Computed values

hydroxylated α-phase Al2O3(0001) at 15.3 bridging OH per nm², reaction O-H* + Ti(OMe)4 → O-Ti(OMe)3* + MeOH (first ligand exchange), 1.37 nm² cell | RPBE//r²SCAN+rVV10 (remark: r2SCAN+rVV10 missed its lab check on barriers; a higher saddle may lie on the way) | activation barrier (from the adsorbed state) 1.13 eV | transition-state energy (relative to the separated reactants) 1.52 eV | reverse barrier (from the adsorbed products) 1.03 eV | overall barrier (largest rise from any state to a later one, desorption included) 1.52 eV
diffusion of silicon along the Σ3 (111)[1-10] symmetrical tilt grain boundary in body-centered cubic tungsten | r²SCAN (remark: this method missed its lab check) | segregation energy from its most stable site in bulk W (negative if bound) -1.65 eV